{"compound": "VPt3Se8", "space_group": "P2/m, no. 10", "system": "Pt(Se)^0 center (site 1 of 4), vs. pure elements, 24 atoms/cell", "method": "rVV10", "defect formation enthalpy ΔHf [eV]": 1.1}
{"compound": "Nb2CrMn", "space_group": "Fm-3m", "system": "neutral Nb-on-Cr antisite, 32-atom cell, from the pure elements", "method": "SOGGA11", "remark": "doubtful: it includes the strain energy of another functional's geometry", "defect formation enthalpy ΔHf [eV]": 0.5}
{"compound": "RbNaAgSb", "space_group": "P21/m", "system": "neutral Rb interstitial, 32-atom cell, from the pure elements", "method": "SevenNet-l3i5+D3(BJ) (machine-learned potential)", "defect formation enthalpy ΔHf [eV]": 0.4}
{"compound": "HfTiMo2N4", "space_group": "C2/m", "system": "neutral Hf vacancy, 32-atom cell, from the pure elements", "method": "DFT-r2SCAN", "defect formation enthalpy ΔHf [eV]": 2.6}
{"compound": "Ni9ZnGa2", "space_group": "P4/mmm", "system": "neutral Ni vacancy (site 3 of 4), 48-atom cell, from the pure elements", "method": "DFT-r2SCAN", "defect formation enthalpy ΔHf [eV]": 1.4}
{"compound": "MgBeZnTe3", "space_group": "P3m1, no. 156", "system": "Be(Zn)^0 center, vs. pure elements, 24 atoms/cell", "method": "DFT-PBEsol", "defect formation enthalpy ΔHf [eV]": 0.2}
{"compound": "V6MoAl", "space_group": "Pm-3, no. 200", "system": "v(Mo)^0 center, vs. pure elements, 32 atoms/cell", "method": "optB86b-vdW", "remark": "doubtful: it includes the strain energy of another functional's geometry", "defect formation enthalpy ΔHf [eV]": 3.1}
{"compound": "MoNi7", "space_group": "Fm-3m, no. 225", "system": "Ni(Mo)^0 center, 32-atom supercell, Ni-rich conditions", "method": "DFT-HSE06", "remark": "doubtful: it includes the strain energy of another functional's geometry", "defect formation enthalpy ΔHf [eV]": -0.9}